Calculated properties

Calculations on the V_Ge–C_Ge pair in α-germanium (at the measured lattice, charge -3, spin 1/2, about Cs symmetry, nucleus: Ge with 4 Ge at 2.45 to 2.46 Å, 5.8 Å from the atom with the most spin, mean of 2 alike) with HSE06 yield a ∫(ρ↑ − ρ↓) dV over the atom's Voronoi cell of 0.015 electrons, an integrated s spin density inside the atomic PAW sphere of 0.001 electrons and a p contribution to the site's PAW-sphere spin magnetisation of 0.009 electrons.

Calculations on a near-interface V_Ge at pseudomorphic Ge on the (001) face of Si (site with 4 bonded Ge neighbours, 8.0 Å into Ge from interface 1) with HSE06 (remark: one site in one model) yield a total spin magnetic moment (q = -1) of 1 μB, a d_min(Ge–Ge) across the vacancy, q = -1 of 2.78 angstrom and a peak single-atom spin from Hirshfeld population analysis, on Ge, in the -1 charge state of 0.15 μB.